Relaxed structures from a DFT study of CoH(PF3)4 adsorbed on Si-terminated CoSi2(111) precovered with 4.0 CH3 per nm²

They can include metastable forms and reference structures, such as a clean host or a free molecule. Learned potentials proposed many of the starting structures, and made any amorphous part.

A slab (C6Co49F12H19P4Si96), relaxed in rev-vdW-DF2 with the first 72 atoms held:
186
Lattice="13.1029 0 0 -6.5515 11.3475 0 0 0 32.5" pbc="T T F"
Si 4.368 0 6
Si 10.919 0 6
Si 1.092 1.891 6
Si 7.643 1.891 6
Si -2.184 3.783 6
Si 4.368 3.783 6
Si 1.092 5.674 6
Si 7.643 5.674 6
Si -2.184 7.565 6
Si 4.368 7.565 6
Si -5.46 9.456 6
Si 1.092 9.456 6
Co 2.184 0 6.772
Co 8.735 0 6.772
Co -1.092 1.891 6.772
Co 5.46 1.891 6.772
Co 2.184 3.783 6.772
Co 8.735 3.783 6.772
Co -1.092 5.674 6.772
Co 5.459 5.674 6.772
Co -4.368 7.565 6.772
Co 2.184 7.565 6.772
Co -1.092 9.456 6.772
Co 5.459 9.456 6.772
Si 0 0 7.544
Si 6.551 0 7.544
Si 3.276 1.891 7.544
Si 9.827 1.891 7.544
Si 0 3.783 7.544
Si 6.551 3.783 7.544
Si -3.276 5.674 7.544
Si 3.276 5.674 7.544
Si 0 7.565 7.544
Si 6.551 7.565 7.544
Si -3.276 9.456 7.544
Si 3.276 9.456 7.544
Si 2.184 0 9.088
Si 8.735 0 9.088
Si -1.092 1.891 9.088
Si 5.46 1.891 9.088
Si 2.184 3.783 9.088
Si 8.735 3.783 9.088
Si -1.092 5.674 9.088
Si 5.459 5.674 9.088
Si -4.368 7.565 9.088
Si 2.184 7.565 9.088
Si -1.092 9.456 9.088
Si 5.459 9.456 9.088
Co 0 0 9.861
Co 6.551 0 9.861
Co 3.276 1.891 9.861
Co 9.827 1.891 9.861
Co 0 3.783 9.861
Co 6.551 3.783 9.861
Co -3.276 5.674 9.861
Co 3.276 5.674 9.861
Co 0 7.565 9.861
Co 6.551 7.565 9.861
Co -3.276 9.456 9.861
Co 3.276 9.456 9.861
Si 4.368 0 10.633
Si 10.919 0 10.633
Si 1.092 1.891 10.633
Si 7.643 1.891 10.633
Si -2.184 3.783 10.633
Si 4.368 3.783 10.633
Si 1.092 5.674 10.633
Si 7.643 5.674 10.633
Si -2.184 7.565 10.633
Si 4.368 7.565 10.633
Si -5.46 9.456 10.633
Si 1.092 9.456 10.633
Si 6.547 0.006 12.163
Si 3.266 1.886 12.181
Si 9.815 1.892 12.18
Si 0.006 3.793 12.181
Si 6.547 3.772 12.162
Si 3.27 5.68 12.163
Si 9.828 5.663 12.181
Si 0.008 7.563 12.163
Si 6.559 7.564 12.163
Si -3.283 9.447 12.162
Si 3.28 9.463 12.183
Si -6.545 11.337 12.18
Co 10.923 0.007 12.934
Co 1.084 1.891 12.933
Co -2.18 3.776 12.933
Co 7.631 1.89 12.982
Co 4.35 3.777 12.952
Co 1.099 5.685 12.98
Co 7.645 5.657 12.96
Co -2.179 7.548 12.952
Co 4.376 7.577 12.963
Co 7.648 9.444 12.982
Co 1.098 9.47 12.963
Co -2.198 11.34 12.96
Si 5.447 1.888 13.644
Si 5.453 5.667 13.584
Si 8.739 7.553 13.644
Si -1.094 9.448 13.584
Si 2.174 0.003 13.685
Si 8.744 0.008 13.685
Si -1.091 1.893 13.707
Si 2.175 3.781 13.682
Si 8.742 3.775 13.685
Si -1.089 5.665 13.682
Si 2.19 7.575 13.652
Si 5.462 9.468 13.685
Si 10.935 0.029 15.236
Si 1.074 1.903 15.235
Si -2.165 3.773 15.235
Si 4.348 0.007 15.308
Si 7.634 1.902 15.331
Si 4.352 3.808 15.298
Si 1.108 5.701 15.328
Si 7.66 5.66 15.308
Si -2.154 7.564 15.298
Si 4.391 7.592 15.312
Si -5.446 9.453 15.331
Si 1.104 9.49 15.312
Co 5.471 5.688 15.804
Co -1.085 9.474 15.804
Co 5.434 1.908 15.894
Co -4.341 7.551 15.894
Co 2.205 7.602 15.903
Co 2.163 0.027 15.969
Co 8.766 0.026 15.968
Co -1.087 1.901 16.039
Co 2.165 3.781 15.965
Co 8.769 3.778 15.969
Co -1.083 5.658 15.966
Co 5.467 9.496 15.968
Si 3.26 1.906 16.595
Si -3.255 5.667 16.595
Si 3.295 9.49 16.602
Si 0 0.025 16.653
Si 6.55 0.009 16.69
Si 9.849 1.903 16.653
Si -0.001 3.781 16.651
Si 6.552 3.805 16.687
Si 3.299 5.69 16.686
Si 0.003 7.593 16.686
Si 6.56 7.569 16.69
Si -3.256 9.468 16.688
C 6.488 0.079 18.592
C 6.488 3.745 18.59
C 3.272 5.763 18.588
C 0.087 7.612 18.588
C 6.648 7.55 18.592
C -3.279 9.376 18.59
H 5.481 0.367 18.931
H 5.492 3.42 18.928
H 3.515 6.78 18.934
H 7.411 6.834 18.932
H 0.847 8.331 18.929
H -3.049 8.352 18.924
H 7.211 0.823 18.955
H 7.239 3.034 18.96
H 6.711 4.734 19.015
H 3.995 5.052 19.012
H 2.271 5.495 18.951
H 0.357 6.611 18.953
H 5.673 7.275 19.021
H -0.889 7.883 19.016
H 6.914 8.552 18.956
H -4.275 9.654 18.959
H -2.544 10.072 19.019
H 0.2 10.45 19.023
H -1.089 1.907 19.478
F 9.645 0.186 19.821
F 1.592 0.712 19.834
F 1.592 3.083 19.819
F 9.648 3.646 19.84
F -1.396 4.823 19.832
F 5.144 10.342 19.823
P 10.993 0.147 20.642
P 0.946 1.903 20.645
P -2.101 3.672 20.652
Co -1.088 1.906 20.986
F 3.926 10.608 21.849
F 1.969 1.91 21.855
F -2.603 4.558 21.865
P -1.087 1.898 23.061
F -0.404 0.702 23.821
F 10.641 1.9 23.827
F -0.396 3.083 23.831

A slab (C6Co49F12H19P4Si96), relaxed in rev-vdW-DF2 with the first 72 atoms held:
186
Lattice="13.1029 0 0 -6.5515 11.3475 0 0 0 32.5" pbc="T T F"
Si 4.368 0 6
Si 10.919 0 6
Si 1.092 1.891 6
Si 7.643 1.891 6
Si -2.184 3.783 6
Si 4.368 3.783 6
Si 1.092 5.674 6
Si 7.643 5.674 6
Si -2.184 7.565 6
Si 4.368 7.565 6
Si -5.46 9.456 6
Si 1.092 9.456 6
Co 2.184 0 6.772
Co 8.735 0 6.772
Co -1.092 1.891 6.772
Co 5.46 1.891 6.772
Co 2.184 3.783 6.772
Co 8.735 3.783 6.772
Co -1.092 5.674 6.772
Co 5.459 5.674 6.772
Co -4.368 7.565 6.772
Co 2.184 7.565 6.772
Co -1.092 9.456 6.772
Co 5.459 9.456 6.772
Si 0 0 7.544
Si 6.551 0 7.544
Si 3.276 1.891 7.544
Si 9.827 1.891 7.544
Si 0 3.783 7.544
Si 6.551 3.783 7.544
Si -3.276 5.674 7.544
Si 3.276 5.674 7.544
Si 0 7.565 7.544
Si 6.551 7.565 7.544
Si -3.276 9.456 7.544
Si 3.276 9.456 7.544
Si 2.184 0 9.088
Si 8.735 0 9.088
Si -1.092 1.891 9.088
Si 5.46 1.891 9.088
Si 2.184 3.783 9.088
Si 8.735 3.783 9.088
Si -1.092 5.674 9.088
Si 5.459 5.674 9.088
Si -4.368 7.565 9.088
Si 2.184 7.565 9.088
Si -1.092 9.456 9.088
Si 5.459 9.456 9.088
Co 0 0 9.861
Co 6.551 0 9.861
Co 3.276 1.891 9.861
Co 9.827 1.891 9.861
Co 0 3.783 9.861
Co 6.551 3.783 9.861
Co -3.276 5.674 9.861
Co 3.276 5.674 9.861
Co 0 7.565 9.861
Co 6.551 7.565 9.861
Co -3.276 9.456 9.861
Co 3.276 9.456 9.861
Si 4.368 0 10.633
Si 10.919 0 10.633
Si 1.092 1.891 10.633
Si 7.643 1.891 10.633
Si -2.184 3.783 10.633
Si 4.368 3.783 10.633
Si 1.092 5.674 10.633
Si 7.643 5.674 10.633
Si -2.184 7.565 10.633
Si 4.368 7.565 10.633
Si -5.46 9.456 10.633
Si 1.092 9.456 10.633
Si 0.04 0.071 12.178
Si 3.255 1.856 12.17
Si 9.867 1.961 12.178
Si -0.02 3.746 12.17
Si 6.592 3.852 12.178
Si 9.807 5.638 12.169
Si 3.316 5.744 12.177
Si 6.531 7.529 12.17
Si 0.041 7.635 12.177
Si 3.255 9.422 12.17
Si -3.236 9.527 12.178
Si -0.021 11.312 12.17
Co 10.94 0.037 12.869
Co 7.664 1.928 12.869
Co 4.389 3.819 12.868
Co 1.113 5.71 12.868
Co -2.163 7.602 12.867
Co -5.439 9.493 12.868
Co 4.377 0.018 13.145
Co 1.102 1.909 13.147
Co -2.173 3.8 13.146
Co 7.654 5.691 13.145
Co 4.378 7.583 13.144
Co 1.102 9.475 13.144
Si 8.768 0.058 13.487
Si 5.493 1.949 13.487
Si 2.217 3.841 13.485
Si -1.059 5.732 13.482
Si -4.334 7.623 13.484
Si 5.492 9.515 13.484
Si 11.98 1.837 13.78
Si 8.705 3.727 13.777
Si 5.429 5.619 13.777
Si 2.152 7.511 13.775
Si -1.123 9.403 13.776
Si -4.399 11.293 13.778
Si 7.472 1.593 15.174
Si 4.198 3.486 15.173
Si 0.919 5.375 15.171
Si -2.354 7.267 15.169
Si 7.472 9.158 15.169
Si 4.195 11.054 15.173
Si 0.873 1.51 15.467
Si 10.698 3.398 15.464
Si 7.424 5.287 15.461
Si 4.145 7.182 15.461
Si 0.87 9.073 15.461
Si -2.404 10.965 15.464
Co -1.301 5.314 15.649
Co 5.253 1.533 15.656
Co 1.978 3.425 15.653
Co 8.53 7.204 15.652
Co 5.251 9.098 15.652
Co 1.976 10.989 15.657
Co 11.789 1.504 16.09
Co 8.511 3.391 16.086
Co 5.237 5.286 16.087
Co 1.958 7.175 16.083
Co -1.317 9.066 16.083
Co -4.591 10.957 16.086
Si 9.567 1.437 16.619
Si 6.29 3.331 16.616
Si 3.015 5.223 16.612
Si -0.263 7.113 16.611
Si -3.537 9.001 16.608
Si 6.291 10.894 16.607
Si 3.115 1.611 16.677
Si -0.16 3.506 16.677
Si 9.666 5.391 16.672
Si 6.391 7.281 16.659
Si 3.113 9.174 16.672
Si -0.163 11.065 16.676
C 6.502 7.476 18.545
C 3.207 1.785 18.565
C -0.05 3.702 18.562
C 9.76 5.52 18.562
C 3.203 9.314 18.562
C -0.093 11.193 18.568
H 3.593 2.782 18.832
H 0.311 4.713 18.81
H 6.953 8.459 18.765
H 3.669 10.27 18.849
H 6.892 0.812 18.872
H -2.864 6.467 18.858
H 3.872 1.021 18.987
H 2.21 1.652 19.006
H 0.644 2.964 18.983
H -1.036 3.549 19.022
H 10.345 4.684 18.968
H 8.753 5.475 19
H 7.124 6.688 18.989
H 5.502 7.426 18.996
H 3.792 8.486 18.979
H 2.196 9.263 18.998
H 0.52 10.382 18.982
H -1.104 11.102 18.99
F -0.109 0.612 19.94
F -3.774 10.07 20.038
H 6.662 9.284 20.747
F -3.796 7.931 21.055
F 11.032 0.08 21.157
P 12.595 0.105 21.381
P -4.208 9.414 21.407
F 4.384 8.041 21.893
F -0.425 1.493 22.134
F 6.332 6.704 22.072
Co 6.99 9.774 22.117
F -2.927 9.8 22.25
P 5.823 8.124 22.534
F 5.428 7.744 24.016
P -5.679 10.413 24.04
F 1.791 0.325 24.236
F -4.94 9.432 25.021
F 6.243 10.838 24.987

A slab (C6Co49F12H19P4Si96), relaxed in rev-vdW-DF2 with the first 72 atoms held:
186
Lattice="13.1029 0 0 -6.5515 11.3475 0 0 0 32.5" pbc="T T F"
Si 4.368 0 6
Si 10.919 0 6
Si 1.092 1.891 6
Si 7.643 1.891 6
Si -2.184 3.783 6
Si 4.368 3.783 6
Si 1.092 5.674 6
Si 7.643 5.674 6
Si -2.184 7.565 6
Si 4.368 7.565 6
Si -5.46 9.456 6
Si 1.092 9.456 6
Co 2.184 0 6.772
Co 8.735 0 6.772
Co -1.092 1.891 6.772
Co 5.46 1.891 6.772
Co 2.184 3.783 6.772
Co 8.735 3.783 6.772
Co -1.092 5.674 6.772
Co 5.459 5.674 6.772
Co -4.368 7.565 6.772
Co 2.184 7.565 6.772
Co -1.092 9.456 6.772
Co 5.459 9.456 6.772
Si 0 0 7.544
Si 6.551 0 7.544
Si 3.276 1.891 7.544
Si 9.827 1.891 7.544
Si 0 3.783 7.544
Si 6.551 3.783 7.544
Si -3.276 5.674 7.544
Si 3.276 5.674 7.544
Si 0 7.565 7.544
Si 6.551 7.565 7.544
Si -3.276 9.456 7.544
Si 3.276 9.456 7.544
Si 2.184 0 9.088
Si 8.735 0 9.088
Si -1.092 1.891 9.088
Si 5.46 1.891 9.088
Si 2.184 3.783 9.088
Si 8.735 3.783 9.088
Si -1.092 5.674 9.088
Si 5.459 5.674 9.088
Si -4.368 7.565 9.088
Si 2.184 7.565 9.088
Si -1.092 9.456 9.088
Si 5.459 9.456 9.088
Co 0 0 9.861
Co 6.551 0 9.861
Co 3.276 1.891 9.861
Co 9.827 1.891 9.861
Co 0 3.783 9.861
Co 6.551 3.783 9.861
Co -3.276 5.674 9.861
Co 3.276 5.674 9.861
Co 0 7.565 9.861
Co 6.551 7.565 9.861
Co -3.276 9.456 9.861
Co 3.276 9.456 9.861
Si 4.368 0 10.633
Si 10.919 0 10.633
Si 1.092 1.891 10.633
Si 7.643 1.891 10.633
Si -2.184 3.783 10.633
Si 4.368 3.783 10.633
Si 1.092 5.674 10.633
Si 7.643 5.674 10.633
Si -2.184 7.565 10.633
Si 4.368 7.565 10.633
Si -5.46 9.456 10.633
Si 1.092 9.456 10.633
Si 6.543 0.007 12.165
Si 3.272 1.879 12.163
Si 9.825 1.891 12.176
Si -0.004 3.792 12.181
Si 6.542 3.772 12.181
Si 3.272 5.679 12.165
Si 9.83 5.666 12.179
Si 0.005 7.568 12.16
Si 6.554 7.556 12.163
Si -3.277 9.458 12.165
Si 3.286 9.456 12.184
Si -6.544 11.334 12.18
Co 10.932 0.003 12.935
Co 1.081 1.886 12.936
Co 10.916 3.778 12.946
Co 7.645 5.652 12.937
Co 4.36 0 13.013
Co 7.642 1.893 12.958
Co 4.35 3.777 12.955
Co 1.089 5.691 12.971
Co -2.179 7.556 12.95
Co 4.378 7.564 12.975
Co 7.646 9.44 12.971
Co 1.1 9.468 12.955
Si 2.172 3.778 13.629
Si 5.461 5.665 13.64
Si 8.736 7.549 13.633
Si -1.085 9.444 13.593
Si 2.169 0 13.661
Si 8.745 0.007 13.67
Si -1.092 1.895 13.704
Si 5.46 1.898 13.662
Si 8.737 3.778 13.711
Si -1.094 5.67 13.685
Si 2.188 7.575 13.652
Si 5.462 9.462 13.689
Si 10.934 0.028 15.239
Si 1.077 1.905 15.253
Si 7.653 1.893 15.285
Si 4.336 3.801 15.299
Si 10.911 3.779 15.251
Si 1.083 5.729 15.315
Si 7.653 5.665 15.255
Si -2.169 7.574 15.295
Si 4.399 7.573 15.322
Si 7.646 9.442 15.317
Si 1.103 9.495 15.303
Si 4.349 0.042 15.392
Co -1.087 9.479 15.812
Co 2.148 0.017 15.917
Co 5.466 1.935 15.915
Co 2.148 3.805 15.876
Co 5.478 5.672 15.894
Co 8.742 7.543 15.884
Co 2.204 7.606 15.904
Co 8.77 0.031 15.95
Co -1.1 1.907 16.025
Co 8.746 3.78 16.033
Co -1.108 5.673 15.968
Co 5.463 9.489 15.974
Si -0.007 0.024 16.625
Si -0.005 3.796 16.599
Si 6.553 3.804 16.593
Si -3.277 5.681 16.616
Si 3.289 9.494 16.597
Si 6.564 0.02 16.689
Si 3.254 1.927 16.692
Si 9.839 1.902 16.704
Si 3.28 5.685 16.68
Si -0.002 7.601 16.684
Si 6.56 7.57 16.713
Si -3.273 9.457 16.67
C 6.562 0.077 18.587
C 3.175 1.927 18.592
C 3.265 5.668 18.588
C 6.567 7.526 18.615
C 0.1 7.625 18.584
C -3.293 9.388 18.576
H 7.202 0.908 18.909
H 2.139 2.114 18.911
H 0.476 6.657 18.939
H -3.232 8.343 18.916
H 0.79 8.415 18.917
H 5.548 0.245 18.976
H 3.492 0.953 18.99
H 3.828 2.71 19.006
H 4.107 5.067 18.964
H 2.324 5.233 18.956
H 7.099 6.63 18.969
H 3.36 6.694 18.976
H 5.533 7.505 18.988
H -0.893 7.796 19.025
H 7.063 8.423 19.012
H -4.228 9.83 18.955
H -2.445 9.948 18.995
H 0.411 10.492 19.007
H 10.318 2.507 19.592
F -1.212 4.952 19.848
F 11.827 0.017 19.903
F 2.924 11.071 19.89
F 7.4 2.982 20.006
F 0.201 3.055 20.06
F 8.702 4.959 20.062
P 10.568 0.498 20.722
P 8.611 3.579 20.826
P -1.068 3.678 20.769
Co 10.363 2.52 21.101
F 4.136 10.817 21.92
F -0.306 4.371 21.973
F 7.781 4.085 22.076
P 10.38 2.451 23.176
F 9.242 1.668 23.928
F 11.617 1.814 23.907
F 10.304 3.797 23.985

A slab (C6Co49F12H19P4Si96), relaxed in rev-vdW-DF2 with the first 72 atoms held:
186
Lattice="13.1029 0 0 -6.5515 11.3475 0 0 0 32.5" pbc="T T F"
Si 4.368 0 6
Si 10.919 0 6
Si 1.092 1.891 6
Si 7.643 1.891 6
Si -2.184 3.783 6
Si 4.368 3.783 6
Si 1.092 5.674 6
Si 7.643 5.674 6
Si -2.184 7.565 6
Si 4.368 7.565 6
Si -5.46 9.456 6
Si 1.092 9.456 6
Co 2.184 0 6.772
Co 8.735 0 6.772
Co -1.092 1.891 6.772
Co 5.46 1.891 6.772
Co 2.184 3.783 6.772
Co 8.735 3.783 6.772
Co -1.092 5.674 6.772
Co 5.459 5.674 6.772
Co -4.368 7.565 6.772
Co 2.184 7.565 6.772
Co -1.092 9.456 6.772
Co 5.459 9.456 6.772
Si 0 0 7.544
Si 6.551 0 7.544
Si 3.276 1.891 7.544
Si 9.827 1.891 7.544
Si 0 3.783 7.544
Si 6.551 3.783 7.544
Si -3.276 5.674 7.544
Si 3.276 5.674 7.544
Si 0 7.565 7.544
Si 6.551 7.565 7.544
Si -3.276 9.456 7.544
Si 3.276 9.456 7.544
Si 2.184 0 9.088
Si 8.735 0 9.088
Si -1.092 1.891 9.088
Si 5.46 1.891 9.088
Si 2.184 3.783 9.088
Si 8.735 3.783 9.088
Si -1.092 5.674 9.088
Si 5.459 5.674 9.088
Si -4.368 7.565 9.088
Si 2.184 7.565 9.088
Si -1.092 9.456 9.088
Si 5.459 9.456 9.088
Co 0 0 9.861
Co 6.551 0 9.861
Co 3.276 1.891 9.861
Co 9.827 1.891 9.861
Co 0 3.783 9.861
Co 6.551 3.783 9.861
Co -3.276 5.674 9.861
Co 3.276 5.674 9.861
Co 0 7.565 9.861
Co 6.551 7.565 9.861
Co -3.276 9.456 9.861
Co 3.276 9.456 9.861
Si 4.368 0 10.633
Si 10.919 0 10.633
Si 1.092 1.891 10.633
Si 7.643 1.891 10.633
Si -2.184 3.783 10.633
Si 4.368 3.783 10.633
Si 1.092 5.674 10.633
Si 7.643 5.674 10.633
Si -2.184 7.565 10.633
Si 4.368 7.565 10.633
Si -5.46 9.456 10.633
Si 1.092 9.456 10.633
Si 0.04 0.07 12.178
Si 3.256 1.855 12.169
Si 9.868 1.961 12.178
Si -0.022 3.746 12.17
Si 6.594 3.853 12.178
Si 9.806 5.638 12.17
Si 3.317 5.744 12.177
Si 6.531 7.53 12.17
Si 0.04 7.636 12.177
Si 3.256 9.422 12.17
Si -3.236 9.528 12.178
Si -0.02 11.313 12.17
Co 10.94 0.036 12.869
Co 7.666 1.928 12.87
Co 4.39 3.82 12.867
Co 1.113 5.71 12.866
Co -2.163 7.603 12.867
Co -5.439 9.494 12.869
Co 4.378 0.019 13.147
Co 1.103 1.908 13.146
Co -2.175 3.8 13.146
Co 7.654 5.692 13.147
Co 4.379 7.583 13.143
Co 1.101 9.475 13.144
Si 8.769 0.058 13.49
Si 5.494 1.95 13.484
Si 2.218 3.841 13.481
Si -1.059 5.733 13.481
Si -4.334 7.625 13.484
Si 5.492 9.514 13.49
Si 11.979 1.837 13.779
Si 8.703 3.728 13.781
Si 5.429 5.62 13.778
Si 2.153 7.512 13.771
Si -1.124 9.403 13.778
Si -4.399 11.293 13.781
Si 7.476 1.596 15.175
Si 4.199 3.486 15.17
Si 0.917 5.372 15.166
Si -2.357 7.27 15.17
Si 7.471 9.164 15.175
Si 4.197 11.053 15.175
Si 0.871 1.507 15.464
Si 10.696 3.399 15.464
Si 7.423 5.293 15.465
Si 4.146 7.182 15.46
Si 0.87 9.073 15.46
Si -2.404 10.966 15.465
Co 1.979 3.422 15.648
Co -1.303 5.316 15.648
Co 5.256 1.533 15.651
Co 8.526 7.21 15.652
Co 5.251 9.1 15.661
Co 1.979 10.989 15.662
Co 11.787 1.503 16.089
Co 8.512 3.396 16.094
Co 5.235 5.286 16.087
Co 1.955 7.169 16.072
Co -1.316 9.068 16.087
Co -4.591 10.962 16.094
Si 9.567 1.439 16.623
Si 6.291 3.331 16.614
Si 3.014 5.22 16.608
Si -0.263 7.111 16.608
Si -3.537 9.005 16.614
Si 6.289 10.896 16.622
Si 3.118 1.615 16.675
Si -0.161 3.506 16.654
Si 9.666 5.399 16.675
Si 6.389 7.286 16.678
Si 3.109 9.168 16.668
Si -0.162 11.068 16.677
C -0.072 3.665 18.542
C 3.227 1.803 18.56
C 9.77 5.589 18.56
C 6.498 7.425 18.567
C 3.145 9.221 18.562
C -0.104 11.233 18.567
H 6.883 0.857 18.849
H 3.802 2.708 18.814
H 0.473 4.578 18.833
H -2.793 6.516 18.815
H 7.149 8.269 18.848
H 3.695 10.106 18.913
H 3.718 0.929 19.007
H 2.223 1.887 18.996
H 0.444 2.792 18.965
H -1.088 3.71 18.958
H 10.3 4.736 19.004
H 8.765 5.628 18.999
H 6.909 6.498 18.989
H 5.502 7.587 19.001
H 3.629 8.315 18.951
H 2.12 9.252 18.956
H 0.503 10.431 19.007
H -1.119 11.161 18.98
F 9.383 0.814 20.203
F 5.869 10.46 20.236
H -1.094 1.957 20.659
F 1.279 0.245 20.926
F 9.301 3.08 20.88
P 9.831 1.699 21.429
P 6.37 11.322 21.46
F -0.936 4.683 21.741
F 1.134 3.526 21.777
Co 11.784 1.578 22.086
F 8.621 1.368 22.391
P -0.322 3.369 22.361
F 6.714 10.129 22.439
F -0.037 3.926 23.813
P 11.464 1.04 24.061
F 4.163 11.042 24.373
F -0.4 0.839 25.007
F 10.621 1.993 24.983

A slab (C6Co48H18Si96), relaxed in rev-vdW-DF2 with the first 72 atoms held:
168
Lattice="13.1029 0 0 -6.5515 11.3475 0 0 0 32.5" pbc="T T F"
Si 4.368 0 6
Si 10.919 0 6
Si 1.092 1.891 6
Si 7.643 1.891 6
Si -2.184 3.783 6
Si 4.368 3.783 6
Si 1.092 5.674 6
Si 7.643 5.674 6
Si -2.184 7.565 6
Si 4.368 7.565 6
Si -5.46 9.456 6
Si 1.092 9.456 6
Co 2.184 0 6.772
Co 8.735 0 6.772
Co -1.092 1.891 6.772
Co 5.46 1.891 6.772
Co 2.184 3.783 6.772
Co 8.735 3.783 6.772
Co -1.092 5.674 6.772
Co 5.459 5.674 6.772
Co -4.368 7.565 6.772
Co 2.184 7.565 6.772
Co -1.092 9.456 6.772
Co 5.459 9.456 6.772
Si 0 0 7.544
Si 6.551 0 7.544
Si 3.276 1.891 7.544
Si 9.827 1.891 7.544
Si 0 3.783 7.544
Si 6.551 3.783 7.544
Si -3.276 5.674 7.544
Si 3.276 5.674 7.544
Si 0 7.565 7.544
Si 6.551 7.565 7.544
Si -3.276 9.456 7.544
Si 3.276 9.456 7.544
Si 2.184 0 9.088
Si 8.735 0 9.088
Si -1.092 1.891 9.088
Si 5.46 1.891 9.088
Si 2.184 3.783 9.088
Si 8.735 3.783 9.088
Si -1.092 5.674 9.088
Si 5.459 5.674 9.088
Si -4.368 7.565 9.088
Si 2.184 7.565 9.088
Si -1.092 9.456 9.088
Si 5.459 9.456 9.088
Co 0 0 9.861
Co 6.551 0 9.861
Co 3.276 1.891 9.861
Co 9.827 1.891 9.861
Co 0 3.783 9.861
Co 6.551 3.783 9.861
Co -3.276 5.674 9.861
Co 3.276 5.674 9.861
Co 0 7.565 9.861
Co 6.551 7.565 9.861
Co -3.276 9.456 9.861
Co 3.276 9.456 9.861
Si 4.368 0 10.633
Si 10.919 0 10.633
Si 1.092 1.891 10.633
Si 7.643 1.891 10.633
Si -2.184 3.783 10.633
Si 4.368 3.783 10.633
Si 1.092 5.674 10.633
Si 7.643 5.674 10.633
Si -2.184 7.565 10.633
Si 4.368 7.565 10.633
Si -5.46 9.456 10.633
Si 1.092 9.456 10.633
Si 6.547 0.005 12.164
Si 3.269 1.886 12.181
Si 9.814 1.891 12.18
Si 0.006 3.793 12.181
Si 6.547 3.772 12.162
Si 3.27 5.679 12.164
Si 9.826 5.665 12.181
Si 0.008 7.563 12.164
Si 6.558 7.564 12.164
Si -3.283 9.447 12.162
Si 3.278 9.46 12.182
Si -6.545 11.336 12.18
Co 10.921 0.004 12.931
Co 1.087 1.891 12.93
Co -2.181 3.778 12.93
Co 7.631 1.889 12.983
Co 4.351 3.777 12.953
Co 1.098 5.685 12.98
Co 7.644 5.658 12.961
Co -2.18 7.548 12.953
Co 4.375 7.576 12.964
Co 7.648 9.444 12.983
Co 1.097 9.468 12.964
Co -2.198 11.341 12.961
Si 5.448 1.888 13.648
Si 5.453 5.667 13.586
Si 8.738 7.553 13.648
Si -1.094 9.448 13.586
Si 2.174 0.002 13.685
Si 8.743 0.007 13.685
Si -1.091 1.893 13.693
Si 2.175 3.781 13.682
Si 8.742 3.775 13.685
Si -1.089 5.665 13.682
Si 2.189 7.574 13.655
Si 5.462 9.467 13.685
Si 10.934 0.026 15.233
Si 1.076 1.902 15.231
Si -2.167 3.774 15.231
Si 4.346 0.006 15.309
Si 7.633 1.901 15.332
Si 4.35 3.806 15.299
Si 1.107 5.7 15.328
Si 7.66 5.659 15.309
Si -2.155 7.562 15.299
Si 4.39 7.592 15.313
Si -5.447 9.453 15.332
Si 1.104 9.489 15.313
Co 5.47 5.687 15.807
Co -1.086 9.472 15.807
Co 5.434 1.907 15.9
Co -4.342 7.55 15.9
Co 2.204 7.601 15.908
Co 2.161 0.027 15.969
Co 8.766 0.025 15.969
Co -1.087 1.899 16.01
Co 2.164 3.779 15.966
Co 8.77 3.777 15.969
Co -1.085 5.655 15.966
Co 5.466 9.496 15.969
Si 3.258 1.905 16.6
Si -3.255 5.665 16.6
Si 3.295 9.489 16.607
Si -0.005 0.029 16.653
Si 6.551 0.007 16.69
Si 9.855 1.902 16.653
Si -0.005 3.774 16.651
Si 6.553 3.804 16.687
Si 3.297 5.688 16.685
Si 0.001 7.591 16.685
Si 6.558 7.568 16.69
Si -3.258 9.468 16.688
C 6.526 0.059 18.595
C 6.53 3.749 18.592
C 3.259 5.725 18.59
C 0.052 7.576 18.59
C 6.615 7.574 18.595
C -3.293 9.422 18.592
H 7.293 3.042 18.946
H 2.263 5.421 18.941
H 0.289 6.562 18.941
H -4.287 9.731 18.947
H 5.54 0.385 18.959
H 7.287 0.767 18.951
H 5.545 3.421 18.958
H 6.759 4.742 19.006
H 4 5.025 19.001
H 3.472 6.739 18.961
H 7.388 6.88 18.96
H 5.639 7.279 19.006
H -0.925 7.866 19.001
H 0.822 8.27 18.961
H -3.087 8.404 18.958
H 6.85 8.587 18.951
H -2.547 10.115 19.006
H 0.204 10.414 19.006
